First-principles data

At the r²SCAN level, BaPdO3 in P63mc shows a conduction-band effective mass of 1.46 m_0.